Q: What does r2SCAN+rVV10 give for a short-circuited CoSi2(001)/Hf0.5Zr0.5O2(001)/CoSi2(001) capacitor with a ferroelectric Pca2_1 film and Si-terminated electrodes (8 cation planes thick, ordered alloy, fluorite-type CoSi2 strained to fit the film, abrupt single-domain model, polarization counted from cubic fluorite, with 1 O added for each outermost cation at its top interface, polarized toward the top interface, planes counted from the interface that the polarization points away from) (remark: not checked against measurements; the electrode is strained by up to 5.1%; an electrode reconstructed)?
A: The mean Bader charge per cation in cation plane 7 is 2.67 e and the mean Bader charge per cation in cation plane 8 is 2.67 e.

Task: estimate the r2SCAN+rVV10 result for the short-circuited Rh(110)/Pca2_1-HfO2(001)/Rh(110) heterostructure (8 cation planes thick, fcc Rh strained to fit the film, abrupt single-domain model, polarization counted from cubic fluorite, polarized from bottom to top, with one O moved from the film's outermost layer into the electrode at the top interface, one per 79 Å², neutral cell, planes counted from the interface that the polarization points away from) (remark: not checked against measurements).
Answer: mean Bader charge per cation in cation plane 7 2.65 e and mean Bader charge per cation in cation plane 8 2.37 e